r2SCAN predicts that an O vacancy holding one H in amorphous Ga2O3 (charge -1, with H bonded to Ga at 1.59 Å, Ga at 1.93 Å, and 2.26 Å from the nearest O) (remark: a learned potential made the glass; this method's wavenumbers just missed their lab check) has a highest harmonic wavenumber of H of 1817 cm-1 and a Bader charge of H of -0.47 e.

r2SCAN gives H_i defect in amorphous In-Ga-Zn oxide, cation ratio In:Ga:Zn = 3:1:2 (q = -1, d(H–Zn) = 1.65 Å, 1.72 Å, d_min(H···O) = 2.67 Å) (remark: a learned potential made the glass; this method's wavenumbers just missed their lab check) a highest harmonic wavenumber of H of 1585 cm-1 and a Bader charge of H of -0.43 e.

r2SCAN predicts that interstitial H in amorphous In-Ga-Zn oxide (In:Ga:Zn = 2:1:3) (charge -1, with H bonded to Ga at 1.65 Å, In at 1.93 Å, and 2.41 Å from the nearest O) (remark: a learned potential made the glass; this method's wavenumbers just missed their lab check) has a highest harmonic wavenumber of H of 1712 cm-1 and a Bader charge of H of -0.47 e.

r2SCAN gives H_O in a-InGaZnO4 (cooling rate 270 K/ps) (q = -1, d(H–Zn) = 1.66 Å, 1.66 Å, d_min(H···O) = 2.66 Å) (remark: a learned potential made the glass; this method's wavenumbers just missed their lab check) a highest harmonic wavenumber of H of 1631 cm-1 and a Bader charge of H of -0.44 e.

r2SCAN predicts that interstitial H in amorphous In-Zn oxide (In:Zn = 2:1) (charge -1, with H bonded to Zn at 1.56 Å, Zn at 2.08 Å, and 2.48 Å from the nearest O) (remark: a learned potential made the glass; this method's wavenumbers just missed their lab check) has a highest harmonic wavenumber of H of 1757 cm-1 and a Bader charge of H of -0.41 e.

r2SCAN gives an O vacancy holding one H in amorphous In-Zn oxide (In:Zn = 1:1) (charge -1, with H bonded to In at 1.70 Å, In at 2.28 Å, and 2.50 Å from the nearest O) (remark: a learned potential made the glass; this method's wavenumbers just missed their lab check) a highest harmonic wavenumber of H of 1858 cm-1 and a Bader charge of H of -0.40 e.

r2SCAN predicts that an O vacancy filled by one H in amorphous In-Ga-Zn oxide, In:Ga:Zn atomic ratio 2:3:1 (H bound to Ga/In at 1.60/2.31 Å, q = +1, no O closer to H than the one at 2.58 Å) (remark: a learned potential made the glass; this method's wavenumbers just missed their lab check) has a highest harmonic wavenumber of H of 1708 cm-1 and a Bader charge of H of -0.46 e.

r2SCAN predicts that interstitial H in amorphous In-Ga-Zn oxide (In:Ga:Zn = 10:1:1) (charge -1, with H bonded to In at 1.81 Å, In at 2.02 Å, and 2.74 Å from the nearest O) (remark: a learned potential made the glass; this method's wavenumbers just missed their lab check) has a highest harmonic wavenumber of H of 1491 cm-1 and a Bader charge of H of -0.42 e.